{"compound": "Al-doped rutile TiO2 with 2 Al replacing Ti and 1 O vacancy per 16 formula units", "system": "lowest-energy arrangement considered, +1% biaxial epitaxial strain, (110) film, space group Cm, No. 8", "method": "r²SCAN+rVV10", "remark": "not checked against measurements; the rutile cell can't hold a distortion that may lower it; for one orientation of the dopants", "average Al bond length [angstrom]": 1.911, "d_min of Al bonds [angstrom]": 1.871, "ECoN(Al)": 5.9, "maximum aluminum offset with respect to its site in the ideal structure [angstrom]": 0.07, "average Ti bond length [angstrom]": 1.942, "d_min of Ti bonds [angstrom]": 1.758}
{"compound": "180° domain boundary on (10-10) in wurtzite AlN", "system": "zigzag IDB*, -2% biaxial strain in the c-plane", "method": "r²SCAN+rVV10", "average bond length of Al in the domain interior [angstrom]": 1.870, "average length of the bonds formed by Al at the domain boundary [angstrom]": 1.861, "Al mean bond length (moving domain wall, transition state) [angstrom]": 1.854}